crystal  space group  functional  directional harmonic mean hole mass ⟨1/mh*⟩⁻¹ [m_e]  G_VRH [GPa]  Young's modulus E in the Hill approximation [GPa]  Voigt-Reuss-Hill Poisson ratio ν_VRH  aggregate compressional wave velocity VP [km/s]
K2AgTlI4  #10  PBEsol  1.130  6.47  16.85  0.302  2.166